Calculated properties

LaPdGa in P-6m2, neutral V_{La} defect, pure-element reservoirs, 36-atom supercell by PET-OMat-S (machine-learned potential) → E_f 3.32 eV
Mg6Rh2Pd(10-10) surface in P-3m1, 7.8 Å thick by r2SCAN → workfunction 3.82 eV
Mg2NiBr6 in C2/m, 2D form, 1-layer by PBEsol+DMFT → largest screened d-shell local moment in the paramagnetic phase 1.884 Bohr magnetons, maximum equal-time d-shell moment 1.916 Bohr magnetons
Nb4ZnSi(101) surface in P4/mcc, 3.9 Å thick by PET-OMAD-S (machine-learned potential) → surface energy σ 2.27 J/m2